Calculated properties

Q: What does r2SCAN-D4/SMD//B3LYP-D4 give for the aqueous cleavage of the Si-Si bond of Si(NH2)3-SiH3 (a cluster model of silicon-rich nitride) by water (associative mechanism, in pure water, 3 extra water molecules treated explicitly) (remark: this method missed its lab check)?
A: The Gibbs energy of activation at 25 °C taken as the largest increase from the reactants or any preceding minimum is 72.2 kJ mol⁻¹ and the log10 of the Eyring rate constant per bond (s⁻¹) in pure water at 25 °C is 0.2.

Task: estimate the r2SCAN with HSE06 band edges result for interstitial B in Zn4SeS3 in P-43m (an ordered alloy) (remark: a lower state may be missing; a further charge may be stable).
Answer: maximum stable charge state 3 e and minimum stable charge q_min -1 e

Q: What does r2SCAN+rVV10 on rescaled rev-vdW-DF2 geometries give for Mo_Ru in RuAl(110) (Al/Ru-terminated, site depth 2.1 Å) (remark: the same calculation in rev-vdW-DF2 missed its lab check on pure metals; the slab may have a lower magnetic state)?
A: The E_sub (Mo replacing Ru, solid Mo and Ru as references) is 0.23 eV and the segregation energy relative to the equivalent site 4.2 Å below the surface (negative if this site is favored) is -0.90 eV.

Task: estimate the ωB97M-V//r2SCAN+rVV10 result for the reaction Hf* + 4 F* + H2O(g) → Hf vacancy + HfF3(OH)(g) + HF(g) at a top Hf atom (originally bonded to 6 F) on HfF4(100) (1.52 nm² cell) (remark: r2SCAN+rVV10 missed its lab check on which materials etch).
Answer: overall reaction energy per atom removed 4.13 eV

Q: What does HSE06-D3(BJ) on r2SCAN+rVV10 geometries give for a bilayer of H-WSTe (S-W-Te from the bottom) sliding from AbA BcB to AbA CaC stacking (site letters run upward through the stack, cations lowercase and anions uppercase) (remark: not checked against measurements)?
A: The change in the electrostatic potential offset (upper vacuum plateau minus lower) is 98.8 mV and the switchable P_2D (half the absolute change in vertical dipole per area) is 0.437 pC/m.

Task: estimate the PBEsol on HSE06 geometries result for Os_Al in alpha-Al₂O₃ (q = +3, S = 1, approximate C1 symmetry).
Answer: combined contribution of all aluminum atoms to the net spin magnetisation 0.06 electrons, combined contribution of all oxygen atoms to the net spin magnetisation 0.78 electrons and combined contribution of all osmium atoms to the net spin magnetisation 1.17 electrons

Q: What does optB88-vdW//rev-vdW-DF2 give for cyclo[C(O)CCH₂CH₂CHCCH₂CH₂](ads) on Pt(111) (remark: the same calculation in rev-vdW-DF2 missed its lab check)?
A: The energy of formation from H₂O(g), CH₄(g) and H₂(g) is 7.72 eV.

Task: estimate the r2SCAN result for a nearest-neighbor La_Hf–P_Si pair in hafnon (HfSiO₄) (net charge -2 e) (remark: such values missed their lab check).
Answer: initial-state O 1s core-level binding-energy shift relative to the perfect crystal (single atom 3.1 Å from the defect center, lower value of the 2 inequivalent sites at that distance) -0.82 eV, initial-state O 1s core-level binding energy shift relative to the pristine crystal for an atom 3.1 Å from the defect center (higher value of 2 inequivalent site types at that distance) -0.65 eV, O 1s XPS binding energy shift from the pristine host (initial-state approximation, one atom 3.2 Å away from the defect center) -0.94 eV, O 1s XPS binding energy shift from the pristine host (initial-state approximation, one atom 3.7 Å away from the defect center) -0.94 eV, O 1s XPS binding energy shift from the pristine host (initial-state approximation, one atom 3.9 Å away from the defect center) -0.76 eV and O 1s XPS binding energy shift from the pristine host (initial-state approximation, one atom 4.5 Å away from the defect center) -0.90 eV

Task: estimate the HSE06-D3(BJ) result for the band of the O-H stretch of weakly hydrogen-bonded OH bonded to Si (2 modes per cell) at the reacting site after the step O-H* + SiMe3(NMe2) → O-SiMe3* + HNMe2 on α-cristobalite SiO2(101) with 4.9 single silanols per nm² (1.6 nm² cell) (remark: the product may have lower forms).
Answer: ⟨d⟩ of the stretching bonds 0.960 Å

Task: estimate the r2SCAN result for an In atom (bonded to 7 O; to 6 O without the defect; 3.46 Å from the defect) at an O vacancy (charge +2; the missing O was bonded to 1 In, 1 Ga and 1 Zn; nearest metals In at 2.2 Å, Ga at 2.5 Å, Zn at 2.7 Å, Zn at 2.7 Å and In at 3.5 Å) in amorphous oxide with a metal composition of In:Ga:Zn = 3:2:1 (remark: not checked against measurements; a learned potential made the glass; without the cell's charged background, about 0.2 eV higher per unit of positive charge; with the core hole its sign may differ).
Answer: In 1s binding energy shift in the initial-state approximation, relative to the In mean in the pristine film 0.36 eV and In 1s binding energy shift without final-state effects, relative to the same atom in the absence of the defect -0.01 eV

Q: What does r2SCAN+rVV10 give for one Fe atom on suspended single-layer 1H-MoSe₂ with a vacancy cluster of one Mo plus three nearest-neighbour Se atoms, cut from the top face (remark: this method missed its lab check)?
A: The E_b at the lowest-energy site, relative to the free atom (positive = bound) is 5.13 eV, the transition-state energy for penetration relative to the free atom is -4.90 eV, the adsorption energy at the most stable site relative to bulk Fe, negative if more stable than the bulk is -0.24 eV, the energy change on moving one Fe atom from the bulk to the transition state for crossing the sheet is -0.02 eV, the energy of the most strongly bound site measured from the adatom state on the pristine sheet is -3.46 eV and the energy relative to an adatom on the pristine sheet at the transition state for passing through is -3.23 eV.

Task: estimate the G0W0@ωB97X-D3(BJ)//ωB97X-D3(BJ) result for gaseous SiHFBrI (name: bromofluoroiodosilane) (remark: not checked against measurements).
Answer: ionization energy of occupied level 10, counted from the highest, degenerate levels grouped 21.9 eV, ionization energy of occupied level 11, counted from the highest, degenerate levels grouped 24.9 eV and ionization energy of occupied level 12, counted from the highest, degenerate levels grouped 37.8 eV

Q: What does r2SCAN on HSE06 geometries give for a nearest-neighbor Al_Si–N_O pair in sinoite (Si₂N₂O) (q = 0, S = 1, approximate C1 symmetry)?
A: The combined contribution of all aluminum atoms to the net spin magnetisation is -0.01 electrons, the combined contribution of all nitrogen atoms to the net spin magnetisation is 1.98 electrons, the combined contribution of all oxygen atoms to the net spin magnetisation is 0.03 electrons and the combined contribution of all silicon atoms to the net spin magnetisation is 0.00 electrons.

Q: What does rev-vdW-DF2 give for the reaction Ti(N(CH3)2)3(Cp)* → Ti(N(CH3)2)2(Cp)* + N(CH3)2* on Si-terminated C54-TiSi2(111) precovered with 13.2 H per nm² (1.82 nm² cell) (remark: the surface itself rearranges; counts from the reactant's rearranged layer; the top may be too high, as its layer is in a higher form than the reactant's; the search may have missed a lower arrangement of the layer; may include a further rebuilding of the surface)?
A: The stretched Ti-N bond length in the TS geometry (bond breaking) is 3.51 Å, the imaginary frequency of the transition state (magnitude, rigid slab) is 50 1/cm, the Q_ads^TS (Bader, net) is -0.34 e and the change in forward activation energy on including zero-point energy is 0.03 eV.

Q: What does HSE06 on r2SCAN geometries give for an In atom (with a share of the trapped electrons; neighbours O at 2.09, 2.17 and 2.18 Å; nearest metal In at 2.84 Å; 2.15 Å from the defect) at an O vacancy holding one H (charge -1; as H on metal; the missing O was bonded to 2 In and 2 Zn; nearest metals In at 1.7 Å, Zn at 1.9 Å, In at 2.1 Å, Zn at 2.4 Å and Ga at 3.4 Å) in InGaZnO₄ (amorphous, quench rate = 3 K/ps) (remark: such values missed their lab check, which had only other elements; a learned potential made the glass; it may ionize in a larger cell; metals trap two of the electrons, and in HSE06 such forms are almost never as stable as charge +1)?
A: The QCC C_Q for In-115 is 338 MHz and the EFG tensor asymmetry is 0.74.

Task: estimate the r2SCAN+rVV10 result for Be+Zr co-substituted rocksalt AlN (cation-site fractions: 12.5% Be, 12.5% Zr) (zero stress, one Al₃₆Be₆Zr₆N₄₈ special quasirandom structure (SQS)).
Answer: N effective coordination number 5.1 and d_mean(N), bond length 2.007 Å